Computed values

Crystal & System & Functional & Remark & Initial-state Zn 1s core-level shift (CLS) from the mean Zn binding energy in the defect-free film [eV] & Zn 1s BE shift (initial state only, same atom, defective minus pristine) [eV] \\
\hline
low-density non-crystalline InGaZnO4 (mass density 5.24 g/cm³) & Zn atom (bonded to 4 O; to 5 O without the defect; 2.26 Å from the defect) at an O vacancy (charge +2; the missing O was bonded to 2 In and 2 Zn; nearest metals Zn at 2.3 Å, Zn at 3.1 Å, In at 3.1 Å and In at 3.2 Å) & DFT-r2SCAN & not checked against measurements; a learned potential made the glass; without the cell's charged background, about 0.2 eV higher per unit of positive charge; with the core hole its sign may differ & 0.30 & -0.12 \\